Calculated properties

## Zr2GeN (P63/mmc), B_i center
DFT-r2SCAN results
binding energy of one added B atom: -0.10 eV
volume that one added B atom takes up: 1.6 Å³
change of the cell's net moment with one B atom added: 0.00 μB